Calculated properties

* Ti3HfCu2 (space group P4/mmm, no. 123): r²SCAN formation energy -0.05 eV atom⁻¹
* Sn3Ge2CPb2 (space group R3m): rev-vdW-DF2 formation energy 0.50 eV atom⁻¹
* In4SnO8 (space group C2/m, no. 12): LDA (remark: doubtful: it includes the strain energy of another functional's geometry) formation energy -1.88 eV atom⁻¹
* Ru2Ir (space group P-6m2): LDA (remark: doubtful: it includes the strain energy of another functional's geometry) formation energy -0.03 eV atom⁻¹
* BaNi3Zn2 (space group P6/mmm, no. 191): PBEsol formation energy -0.14 eV atom⁻¹
* CaCu2Ga3 (space group P6/mmm, no. 191): BEEF-vdW formation energy -0.29 eV atom⁻¹
* In2Ga2As3Sb (space group R3m, no. 160): HSE06 formation energy -0.33 eV atom⁻¹
* La2Ag (space group I4/mmm, no. 139): HSE06 (remark: doubtful: it includes the strain energy of another functional's geometry) formation energy -0.14 eV atom⁻¹
* Ag2CdSiSSe3 (space group Cm, no. 8): BEEF-vdW formation energy -0.38 eV atom⁻¹
* SrCd2Bi2 (space group P-3m1, no. 164): LDA formation energy -0.39 eV atom⁻¹
* In2GaBAs4 (space group Pmm2, no. 25): PET-OMAD-S (machine-learned potential) formation energy -0.02 eV atom⁻¹
* SbSeCl (space group P2_1/m, no. 11): RPA@r²SCAN (remark: doubtful: it includes the strain energy of another functional's geometry) formation energy -0.50 eV atom⁻¹